| Formula | Case | Theory | Remark | Log10 of the reaction probability per collision (250 °C) |
|---|---|---|---|---|
| bare W(110) | reaction [C5H7O2]* + Mo(C6H6)2 → [C5H7O2]Mo(C6H6)* + C6H6 at a full inhibitor layer of acetylacetone (enol) (bound by Hacac → C5H7O2* + ½ H2; 2.7 per nm²), 1.48 nm² cell, gas at 10 Pa | transition-state theory on optB88-vdW//r²SCAN+rVV10 | not checked against measurements; a structure isn't fully relaxed; from a constrained structure, not a true saddle; with estimated vibrations | -15.9 |
| bare Cu(111) | reaction [C6H6N]* + Cu(hfac)2 → hfac* + [C6H6N]Cu(hfac) (Cu(hfac)2 = bis(hexafluoroacetylacetonato)copper) at a full inhibitor layer of aniline (bound by aniline → C6H6N* + ½ H2; 5.4 per nm²), less one molecule per cell,, 1.48 nm² cell, gas at 10 Pa | transition-state theory on r²SCAN+rVV10 | not checked against measurements; a surface atom is drawn up, over an unknown barrier; no saddle was found; the products lie above the transition state; with estimated vibrations | -26.4 |
| bare C54-TiSi2(001) slab | reaction Ru(EtCp)(dmpd) → C14H19Ru* + H* (by C-H scission; Ru(EtCp)(dmpd) = (2,4-dimethylpentadienyl)(ethylcyclopentadienyl)ruthenium), 1.57 nm² cell, gas at 10 Pa | transition-state theory on rev-vdW-DF2//r²SCAN+rVV10 | this method missed its lab check on sticking probabilities; a higher saddle may lie on the way; the slab has a lower form; with estimated vibrations | 0.0 |
| bare Mo(110) surface | reaction C4H10O3P* + H2 → BuPO3H2 + H* at a full inhibitor layer of butylphosphonic acid (bound by BuPO3H2 → PC4H10O3* + ½ H2; 5.9 per nm²), 1.54 nm² cell, gas at 10 Pa | transition-state theory on rev-vdW-DF2//r²SCAN+rVV10 | r2SCAN+rVV10 missed its lab check on layers' densities and losses; a higher saddle may lie on the way; a lower path may exist; other bonds change too | -13.4 |
| amorphous MoO3 with 4.1 OH per nm² (a model of molybdenum's native oxide) | reaction Mo(MeCp)(CO)2(NO) → Mo(MeCp)(CO)(NO)* + CO (Mo(MeCp)(CO)2(NO) = dicarbonyl(methylcyclopentadienyl)(nitrosyl)molybdenum), 1.46 nm² cell, gas at 10 Pa | transition-state theory on HSE06-D3(BJ)//r²SCAN+rVV10 | r2SCAN+rVV10 missed its lab check on sticking probabilities; an upper limit; from a constrained structure, not a true saddle; its electronic state is in doubt; one patch of a glass that a learned potential made; with estimated vibrations | -4.8 |
| amorphous SiO2 with 4.1 OH/nm² | reaction O-H* + Ni(dmap)2 → O-Ni(dmap)* + Hdmap (Ni(dmap)2 = bis(1-dimethylamino-2-propoxo)nickel) at a full inhibitor layer of (dimethylamino)trimethylsilane (bound by SiMe3(NMe2) + H* → SiC3H9* + C2H7N; 2.8 per nm²), less one molecule per cell,, 1.45 nm² cell, gas at 10 Pa | transition-state theory on r²SCAN+rVV10 | not checked against measurements; no saddle was found; one patch of a glass that a learned potential made; the products lie above the transition state; the slab has a lower form; with estimated vibrations | -5.5 |
| bare (100) face of TiN | reaction [C8H17S]* + Ru(tmm)(CO)3 → [C8H17S]Ru(tmm)(CO)2* + CO (Ru(tmm)(CO)3 = tricarbonyl(trimethylenemethane)ruthenium) at a full inhibitor layer of 1-octanethiol (bound by OctSH → C8H17S* + ½ H2; 5.6 per nm²), less one molecule per cell,, 1.78 nm² cell, gas at 10 Pa | transition-state theory on rev-vdW-DF2//r²SCAN+rVV10 | not checked against measurements; from a constrained structure, not a true saddle; the reference layer relaxed to a lower form; with estimated vibrations | -36.4 |
| amorphous Si3N4 surface with 4.3 NH2 nm⁻² and 4.3 NH nm⁻² | reaction N-H* + Ru(dmpd)2 → N-Ru(dmpd)* + Hdmpd (Ru(dmpd)2 = bis(2,4-dimethylpentadienyl)ruthenium), 1.16 nm² cell, gas at 10 Pa | transition-state theory on rev-vdW-DF2//r²SCAN+rVV10 | this method missed its lab check on sticking probabilities; its edge-sharing tetrahedra may be unusually reactive; one patch of a glass that a learned potential made; the slab has a lower form | -9.7 |
| Cu2O(100) with 5.6 bridging OH/nm² (model of native copper oxide) | reaction O-H* + MoO2(acac)2 → O-MoO2(acac)* + Hacac (MoO2(acac)2 = bis(acetylacetonato)dioxomolybdenum), 1.43 nm² cell, gas at 10 Pa | transition-state theory on HSE06-D3(BJ)//r²SCAN+rVV10 | r2SCAN+rVV10 missed its lab check on sticking probabilities; a lower path may exist; crowded by its periodic images; the saddle covers only part of the step | 0.0 |
| amorphous HfO2 with 6.7 OH/nm² | reaction O-H* + Hf(NO3)4 → O-Hf(NO3)3* + HNO3 at a full inhibitor layer of bis(dimethylamino)dimethylsilane (bound by SiMe2(NMe2)2 + H* → SiC4H12N* + C2H7N; 1.7 per nm²), less one molecule per cell,, 1.19 nm² cell, gas at 10 Pa | transition-state theory on optB88-vdW//r²SCAN+rVV10 | not checked against measurements; from a constrained structure, not a true saddle; one patch of a glass that a learned potential made; with estimated vibrations | 0.0 |
| amorphous TiO2 with 4.1 OH/nm² | reaction O-H* + Ru(EtCp)(dmpd) → O-Ru(EtCp)* + Hdmpd (Ru(EtCp)(dmpd) = (2,4-dimethylpentadienyl)(ethylcyclopentadienyl)ruthenium), 1.46 nm² cell, gas at 10 Pa | transition-state theory on HSE06-D3(BJ)//r²SCAN+rVV10 | r2SCAN+rVV10 missed its lab check on sticking probabilities; a lower path may exist; one patch of a glass that a learned potential made | -1.6 |
| clean a-Al2O3 surface | reaction Hf(OtBu)4 → Hf(OtBu)3* + OtBu* (Hf(OtBu)4 = tetrakis(tert-butoxo)hafnium), 1.11 nm² cell, gas at 10 Pa | transition-state theory on r²SCAN+rVV10 | this method missed its lab check on sticking probabilities; an upper limit; no saddle was found; one patch of a glass that a learned potential made | 0.0 |
| 4H-SiC(0001) with each outermost Si atom capped by a single OH | reaction Ru(PhEt)(Et-chd) → Ru(PhEt)* + Et-chd (with further changes of bonds; Ru(PhEt)(Et-chd) = (1-ethyl-1,4-cyclohexadiene)(ethylbenzene)ruthenium), 0.98 nm² cell, gas at 10 Pa | transition-state theory on optB88-vdW//r²SCAN+rVV10 | r2SCAN+rVV10 missed its lab check on sticking probabilities; a lower path may exist; from a constrained structure, not a true saddle; on the hexagonally stacked one of this polytype's two terraces; with estimated vibrations | -19.9 |
| clean NiSi(010) (Pnma setting, b the shortest axis) | reaction Hf(NMe2)4 → C8H23HfN4* + H* (by C-H scission; Hf(NMe2)4 = tetrakis(dimethylamido)hafnium) at a full inhibitor layer of butanethiol (bound by BuSH → C4H9S* + H*; 4.4 per nm²), 1.13 nm² cell, gas at 10 Pa | transition-state theory on rev-vdW-DF2//r²SCAN+rVV10 | not checked against measurements; the slab has a lower form; with estimated vibrations | -32.1 |